Computed values

Sc4ZrRh5 (P4/mmm, tetragonal), (110) face, 9.1 Å thick film; BEEF-vdW (remark: doubtful); density of states within about 0.2 eV of the Fermi energy: 0.653 states/eV per atom